Computed values

The (010) surface of GaAl2PSb2 [Cm] (4.2 Å film) was studied in PBEsol, where its electron affinity equals 3.80 eV.
Within HSEsol, Ru substituting for Cu in SrCuO2 [Cmcm] (1 in 8) (remark: doubtful: the run may have ended in a false, metastable or unconverged electronic or spin state) is found to have a total spin magnetic moment of the cell of 7 μ_B.
Within SevenNet-0 (machine-learned potential), MnPt₆Ti₅ [Immm] is found to have a formation energy per atom of -0.89 eV atom⁻¹.
Within PBEsol, the KO₅RuSr₂(010) surface [Immm] (t_film = 9.1 Å) (remark: not the ground state; doubtful) is found to have a work function φ of 4.09 eV.
the Se₄Ti₅(001) surface [I4/m] (t_film = 5.1 Å) was studied in r²SCAN, where its work function φ equals 3.66 eV.
Within HSE06, a (110) film of La3Zn2Al (about 13 Å thick, with In for the outermost Al) is found to have an average DOS within approximately ±0.2 eV of the Fermi level of 0.564 states/eV per atom.
the As₄Sc₅Se(110) surface [I4/m] (t_film = 12.1 Å) was studied in BEEF-vdW (remark: doubtful: it includes the strain energy of another functional's geometry), where its surface formation energy equals 1.11 J m-2.
Within PBEsol+DMFT, Hf substituting for Ti (site 2 of 2) in Ti3C2N [C2/m] (1 in 15) is found to have a largest persistent d-electron local moment in the paramagnet of 0.062 μ_B and a largest instantaneous d-electron local moment of 1.482 μ_B.
the MnO₄Ti(001) surface [P2/c] (t_film = 4.9 Å) was studied in r²SCAN (remark: not the ground state), where its surface formation energy equals 1.31 J m-2.
CoCu₂Ni [R3̄m] was studied in LDA, where its computed E_g equals 0.00 eV.
the Ir₃Ru(101̄0) surface [P6₃/mmc] (t_film = 9.4 Å) was studied in MACE-MPA-0 (machine-learned potential), where its surface formation energy equals 2.50 J m-2.
Within r²SCAN, A15 V3Au [Pm-3n] is found to have a cell parameter a of 4.840 Å. Experiment gives V3Au (Pm-3n) a = 4.88 Å (A15).
The F_O defect in FeO₆Sr₂Ta [Fm3̄m] (1/24 substitution) was studied in r²SCAN (remark: not the ground state), where its total spin magnetic moment of the cell equals 19 μ_B.
Within mBEEF, the Pb_In defect in In₃La₃Pt₂Rh [P31m] (1/9 substitution) is found to have an average DOS within approximately ±0.4 eV of the Fermi level of 0.653 states/eV per atom.
Within PBEsol, tantalum dihydride (TaH₂) [Fm3̄m] is found to have a computed E_g of 0.00 eV.
The (110) face of cadmium difluoride (CdF₂) [P4₂/mnm] (t_film = 18.1 Å) was studied in WC, where its electron affinity equals 5.63 eV. Measurements on CdF2 (fluorite, Fm-3m) find an electron affinity of 4 eV (single crystal, photoemission yield).